Compound	Space group	Case	experimental value	Method	Remark	Result
near-interface oxygen vacancy in a-HfO2/a-InGaZn4O7	-	a-HfO2 side, 5.4 Å from interface 1, site with 3 Hf nearest neighbors	-	hybrid DFT (HSE06)	one site in one model; one charge is only metastable; the defect moves or rebonds away from this site; not converged with the cell's size; a lower structure may be missing; this method missed its lab check; includes rebonding	mass-weighted atomic displacement on charge capture or emission, ΔQ (+2/0) 19.9 amu^½ Å
wz-AlN with Hf and compensating vacancies on 6.25% and 2.08% of the cation lattice sites, respectively	-	(0001) film, biaxial strain ε = +1%, one Al44Hf3N48 quasirandom cell, no domain walls	-	DFT (LDA)	not checked against measurements	elastic stiffness constant C11 344 GPa; elastic stiffness constant C12 130 GPa; elastic stiffness constant C13 114 GPa; elastic stiffness constant C33 279 GPa; elastic stiffness constant C44 110 GPa
ordered Ga0.125Al0.875N	Cm	Ni_{Ga}, chemically ordered alloy	-	r2SCAN with HSE06 band edges	this method missed its lab check on levels	ZPL (e⁻ capture at q = 0) 2.62 eV; Franck-Condon shift dFC for capture of an electron by a center of charge 0 0.57 eV; mean energy of the phonons coupled to electron capture by a center of charge 0 87 meV; lower limit on the Huang–Rhys factor for electron capture by a center of charge 0 6.6; classical NMP barrier (e⁻ capture, initial charge state 0) 1.83 eV; photoluminescence linewidth at 300 K for recombination of a conduction-band electron with the defect in charge state 0 0.55 eV
α-quartz SiO2	P3221	nearest-neighbor C_{O}–B_{Si} pair, 0 charge state, S = 1/2, symmetry close to C1	-	DD-PBE0 on HSE06 geometries	-	net spin magnetization summed over all B sites 0.01 electrons; net spin magnetization summed over all C sites 0.76 electrons; net spin magnetization summed over all O sites 0.19 electrons; net spin magnetization summed over all Si sites 0.04 electrons
gaseous WHF2⁻	-	triplet, anion of: difluorohydridotungsten	-	B2GP-PLYP-D3(BJ)//ωB97X-D3(BJ)	the singlet is spin-contaminated, so the true gap may differ much; a ground state's spin is unsure	singlet–triplet electronic energy gap (ES − ET) 0.08 eV
CH3C(O)CHC(CH2)O adsorbed on Sc/Si-terminated ScSi(010) (axes c < a < b)	-	-	-	rev-vdW-DF2	the program warned about an electronic state	net adsorbate charge (Bader partitioning of the electron density) -1.48 e; work-function difference between the surface with and without the adsorbate, one adsorbate per 1.16 nm² 0.47 eV; maximum harmonic vibrational wavenumber of the adsorbate 3094 cm^-1
CH2C(O)CHN(CH2)CH2O adsorbate on Cu(111)	-	-	-	rev-vdW-DF2	this method missed its lab check	E_f (vs. CH4(g), H2O(g), NH3(g), H2(g)) 7.18 eV
Ruddlesden-Popper Sr5Ti4O13	-	(001) film at -1% biaxial strain, space group Ccce, the ideal Ruddlesden-Popper cell's axes a ≤ b, single domain at 0 K and fixed strain	-	DFT-PBEsol	the same calculation in r2SCAN+rVV10 missed its lab check	smallest principal static dielectric constant εs,min 61.9; middle eigenvalue of the static dielectric tensor 200; maximum principal static relative permittivity 215
HfO2:(Sc,F) in the polar Pca2₁ phase, 3.12% cation-site Sc and 1.56% anion-site F	-	0 GPa, Hf31ScO63F quasirandom supercell, single configuration	-	r2SCAN+rVV10	-	direction-averaged clamped-strain static permittivity 20.7; ε11^S (static, a = long axis) 18.5; ε22(0), electronic plus ionic, at fixed strain 22.3; static k value along the polar c axis at fixed strain 21.3
SiC	P63mc	4H polytype, (0001) biaxial tension, equal in-plane strains, zero stress normal to the plane	-	DFT (r2SCAN)	not checked against measurements	first-peak true stress of the perfect crystal in biaxial tension 48.7 GPa; nominal equibiaxial strain at the stress maximum 20 %; ideal strength normalized by the biaxial modulus 0.078
MgO	Fm-3m	(311) surface plane, 16.4 Å slab, with a stepped cut in a cell of 5.14 × 5.93 Å at 107°, for the Mg atom 1.19 Å below the outermost atom	-	DFT (r2SCAN)	may depend on the slab's thickness	partial charge from Bader analysis 1.65 e; minimum Mg-O distance 2.005 Å
an interstitial O2 molecule in amorphous In-Ga-Zn oxide (In:Ga:Zn = 5:1:6)	-	at a site beside a void where it rests at charge 0 as a triplet O2 molecule, with O bonded to In at 2.64 Å, and O bonded to Zn at 2.29 Å, Zn at 2.38 Å	-	DD-PBE0	a learned potential made the glass; not checked against measurements, and a related check on crystals missed; one site in one model; includes a lasting rearrangement of the glass	transition level ε(0/-2) measured down from the CBM 1.08 eV; transition level ε(0/-1) measured down from the CBM 0.99 eV; transition level ε(-1/-2) measured down from the CBM 1.16 eV
the aqueous cleavage of the Si-O bond of Si(OH)3-OZr(OH)3 (a cluster model of a silicate of Zr) by OH⁻	-	3 further explicit waters, etchant at 1 mol/L, associative path	-	ωB97M-V/SMD//B3LYP-D4	this method missed its lab check; includes the metal's uptake of water; the metal may hold too few waters; forms with a further bridge, which can be much lower, were left out	electronic energy ΔE of the prereaction complex referenced to the free reactants -170.1 kJ/mol; electronic energy of transition state 1 (silicon–oxygen bond formation) referenced to the infinitely separated reactants -87.8 kJ/mol; electronic energy of intermediate 1 (adduct) referenced to the infinitely separated reactants -98.1 kJ/mol; electronic energy of TS2 (H transfer) relative to the separated reactants -97.5 kJ/mol; electronic energy of the addition intermediate Int2 relative to the separated-reactant asymptote -131.2 kJ/mol; electronic energy change from the separated reactants to transition state 3 (Si-O bond dissociation) -116.1 kJ/mol
Si-I	-	Be_{Si}, lowest formation energy configuration for each q	Si (Fd-3m): defect level above the valence band 0.42 eV (for Be, acceptor)	DD-r2SCAN	the spin is unsure	transition level ε(0/-1) measured from the VBM 0.13 eV; pressure derivative of the (0/-1) level position above the valence-band maximum -4 meV/GPa; d(EC − ET)/dp, 0/-1 level -13 meV/GPa
isolated system of one neutral platinum atom and one neutral gold atom	-	lowest electronic state found, interaction energy divided by the bare nuclear Coulomb repulsion	-	scalar-relativistic r2SCAN	not checked against measurements	screening function Φ(R = 1 Å) 0.00388; screening function Φ(R = 1.1 Å) 0.00269
amorphous oxide with a metal composition of In:Ga:Zn = 5:1:3	-	O atom (of a hydroxyl; neighbours In at 2.18 Å (which has 6 O), Zn at 2.20 Å (6 O), In at 2.25 Å (6 O); H at 0.978 Å; 0.98 Å from the defect) at interstitial H (charge +1; as a hydroxyl; nearest metals In at 2.6 Å, Zn at 2.6 Å, In at 2.6 Å, In at 2.6 Å and In at 2.7 Å)	-	r2SCAN with a full core hole	such values missed their lab check; a learned potential made the glass	O K-edge XAS onset shift vs. the same atom in the defect-free structure 2.26 eV; O K-edge absorption centroid shift relative to the same atom without the defect 0.99 eV
amorphous Si3N4 with 4.3 NH2 and 4.3 NH per nm²	-	tetrakis(dimethylamido)molybdenum adsorbed on a full inhibitor layer of acetylacetone (enol) (bound by Hacac + NH2* → C5H7O2* + NH3; 3.4 per nm²), 1.16 nm² cell	-	r2SCAN+rVV10	one patch of a glass that a learned potential made; the slab has a lower form	minimum Mo(molecule)–O(inhibitor) distance 2.07 Å; z(Mo, precursor) − z(top heavy atom, undisturbed layer) 2.2 Å; Bader net charge of the adsorbate 0.31 e
single Cr atom on freestanding 1T-TiS2 monolayer with two S vacancies at nearest sites on opposite faces	-	-	-	RPBE on r2SCAN+rVV10 geometries	the same calculation in r2SCAN+rVV10 missed its lab check; includes a lasting relaxation of the sheet; the empty opening is metastable	energy at the penetration transition state, referenced to the free atom -1.40 eV; energy change from an adatom on the pristine sheet to the transition state for crossing the sheet 1.50 eV
the aqueous equilibrium [Ga(H2O)6]³⁺ + H3SiO4⁻ ⇌ [Ga(H3SiO4)(H2O)5]²⁺ + H2O	-	ligand, in any protonation state: silicate	-	r2SCAN-D4/SMD//B3LYP-D4 with 12 explicit outer waters	the same calculation in ωB97M-V/SMD missed its lab check; the method's mean absolute error on like measurements is 1.9 log units	common logarithm of the equilibrium binding constant at 25 °C 5.6
a-InGaZnO4 (low density, 4.75 g/cc)	-	O atom (neighbours Ga at 1.80 Å (which has 4 O), Zn at 1.95 Å (4 O), In at 2.13 Å (5 O)), pristine, quenched model 7	-	DFT (r2SCAN)	not checked against measurements; a learned potential made the glass	initial-state contribution to the O 1s binding energy shift from the average over O atoms in the defect-free film -0.37 eV
deposition of solid Ru from gaseous RuO4 and N2H4 by RuO4 + 8 N2H4 → Ru + 8 NHNH + 4 H2 + 4 H2O, with all other species gaseous	-	-	-	RPBE//rev-vdW-DF2	this method missed its lab check, putting depositions too far uphill	ΔE_rxn (electronic) 3.93 eV; Gibbs free energy of reaction at 200 °C and 1 bar partial pressure of each gas -2.29 eV; Gibbs free energy of reaction at 300 °C and 1 bar partial pressure of each gas -3.27 eV; Gibbs free energy of reaction at 400 °C and 1 bar partial pressure of each gas -4.26 eV
the Σ9 (114)[1-10] symmetric tilt grain boundary in rock-salt TiN	-	-	-	PBEsol + Landauer transport	the same calculation in r2SCAN missed its lab check on pure metals' clean boundaries	Sharvin-corrected specific resistance 1.98 fΩ m²; mean probability of electron backscattering at the interface 70.3 %; areal Landauer conductance 0.3555 ×10¹⁵ S/m²
Cu_5 on clean distorted-cubic TaN(100)	-	best structure from the search, no reaction with the substrate	-	RPBE	the same calculation in r2SCAN+rVV10 missed its lab check; a soft, vacancy-free slab, unlike the real crystal; the flat form isn't level	average adatom–adatom binding energy per atom of the cluster, isolated-adatom reference (positive = attractive) 0.53 eV; single-atom removal energy, referenced to an isolated adatom on the surface 0.63 eV; E_form per atom (vs. bulk metal) 0.79 eV; Eb = (E_slab + n E_atom − E_cluster/slab)/n 2.25 eV; E_3 + E_2 − EN (adsorbed clusters, N the total number of atoms) 1.08 eV
elementary step Al(N(CH3)2)Br* → N(CH3)2* + AlBr* over Al3Sc(111) (Al/Sc-terminated)	-	-	-	harmonic transition-state theory on r2SCAN+rVV10//rev-vdW-DF2	the same calculation in rev-vdW-DF2 missed its lab check on barriers; no saddle was found on the path	log10(kf/s⁻¹) at 200 °C 6.9; log10(kf/s⁻¹) at 300 °C 8.3; log10(kf/s⁻¹) at 400 °C 9.3; log10(k_rev/s⁻¹) at 300 °C, per site at unit coverages 10.7
gas-phase dipolar dissociation e⁻ + S2Cl2 → SCl⁺ + SCl⁻ + e⁻	-	parent molecule: disulfur dichloride	-	PBE0-D3(BJ)//ωB97X-D3(BJ)	not checked against measurements	minimum energy thermochemically required for the reaction at 0 K 9.85 eV
gaseous IrH(chd)	-	name: (1,3-cyclohexadiene)hydridoiridium	-	ωB97M-V//ωB97X-D3(BJ)	-	Ir 5d character of the excess-electron orbital in the relaxed anion 51 %; C 2p character of the excess-electron orbital in the relaxed anion 35 %; portion of the geometry-optimised anion's extra-electron orbital falling outside the shells occupied in the free atoms 11 %; r.m.s. radius of the attached electron's orbital in the geometry-optimised anion 1.9 Å
wurtzite-type Al0.75Sc0.25N with charge-balanced vacancy concentrations of 2.08% on the cation sublattice and 2.08% on the N sublattice	-	fully relaxed, single Al35Sc12N47 SQS, single domain	-	DFT-PBEsol	-	piezoelectric stress coefficient e33 2.62 C/m²; piezoelectric stress coefficient e31 -0.65 C/m²; piezoelectric stress coefficient e15 -0.23 C/m²; effective e31 of a clamped film -2.29 C/m²
Al3Zr	I4/mmm	substitutional Zr on the Al sublattice paired with a single Al vacancy, ZrAl3 prototype, tI16	-	DFT (r2SCAN)	not checked against measurements	complex binding energy for Al vacancy and Zr on Al's site (energy released on pairing) 0.12 eV
wurtzite ZnO	-	Ni_{Zn}, charge state +1, 3 unpaired electrons, free-carrier scattering neglected, defect concentration 1 × 10²⁰ cm⁻³, directionally averaged	-	r2SCAN + T-matrix and Boltzmann transport	this method missed its lab check on dopants that give free carriers; the defect's scattering is probably a little low; leaves out scattering by the defect's spin or reorientation	reduction in lattice thermal conductivity at 300 K 7.9 %; defect-induced thermal resistivity at 300 K 1.8 m K/kW
ruthenium adatom layer on the aluminum-terminated RuAl(100) surface	-	A = 1.07 nm²	-	rev-vdW-DF2	at best metastable in rev-vdW-DF2	surface work function at 22.3 adsorbates/nm² 5.10 eV; mean Bader partial charge summed over each adsorbate, at 22.3 adsorbates per square nanometer -0.37 e
Cu2O(100) with a bridging OH density of 5.6 nm⁻², as a model of the native oxide on Cu	-	reaction O-H* + WF6 → O-WF5* + HF, cell footprint 1.43 nm², gas pressure set to 10 Pa	-	transition-state theory on rev-vdW-DF2//r2SCAN+rVV10	not checked against measurements	kB T² d ln k_des/dT for the gaseous product at 250 °C 0.44 eV; base-10 logarithm of the product desorption rate constant in s⁻¹ at 250 °C 11.3
intermediate minimum on the potential energy surface for the gas-phase ligand exchange Ta(CH3O)5 + AlH3 → TaH(CH3O)4 + AlH2(CH3O)	-	singlet, with both the reactant and the product bonds	-	ωB97X-D3(BJ)	-	molar entropy at 298 K and 1 bar referenced to the isolated reactants -166.7 J/(mol K); Ta–Al distance for the extra bond between the two reactants 2.95 Å; MBO of the extra Ta–Al bond between the two reactants 0.22; Σq_Hirshfeld (atoms of reactant 1) 0.12 e